DFT results

FeSi2 [I4/mcm]; hybrid DFT (HSE06) (remark: not the ground state); formation energy from the elements: 0.0 eV atom⁻¹ [measured: FeSi2 (Cmce): formation enthalpy -18.6 kcal/mol, or -0.269 eV/atom (298 K)]
EuPtAgGe2 [I-4m2]; DFT (r2SCAN) (remark: not the ground state); formation energy from the elements: -0.6 eV atom⁻¹
HgZn3SeTe3 [Pmm2]; hybrid DFT (HSE06); formation energy from the elements: -0.6 eV atom⁻¹
Mg$_2$YLu$_2$In [P3m1]; DFT (r2SCAN); formation energy from the elements: -0.3 eV atom⁻¹
ScPtNiZn [I-4m2]; DFT (r2SCAN); formation energy from the elements: -0.7 eV atom⁻¹
WNi6Sn [P4/mmm]; PET-OMat-S (machine-learned potential); formation energy from the elements: -0.1 eV atom⁻¹
Au$_2$Ga$_2$Se$_3$S [Cm]; DFT (PBEsol); formation energy from the elements: -0.3 eV atom⁻¹
BaSrAg$_2$As$_2$ [P-3m1]; DFT (r2SCAN); formation energy from the elements: -0.9 eV atom⁻¹
HfTaAg [P4/nmm]; hybrid DFT (HSE06); formation energy from the elements: 0.0 eV atom⁻¹
TaMo$_2$ [Cmcm]; optB88-vdW (remark: doubtful: it includes the strain energy of another functional's geometry); formation energy from the elements: -0.2 eV atom⁻¹
RaSnF6 [R-3, rhombohedral]; r2SCAN+SOC; formation energy from the elements: -3.3 eV atom⁻¹
Ta$_2$NbOs$_3$Rh$_6$ [C2/m]; optPBE-vdW; formation energy from the elements: -0.4 eV atom⁻¹
CaY$_2$SnO$_6$ [R3]; SevenNet-0 (machine-learned potential); formation energy from the elements: -2.9 eV atom⁻¹
Zr2MgIn [I4/mmm]; BEEF-vdW; formation energy from the elements: -0.2 eV atom⁻¹
Mg$_3$Co$_2$Cu [Cmmm]; AM05; formation energy from the elements: 0.2 eV atom⁻¹
InGa2AlSb4 [Pmm2]; PBEsol+D3(BJ) (remark: doubtful: it includes the strain energy of another functional's geometry); formation energy from the elements: 0.0 eV atom⁻¹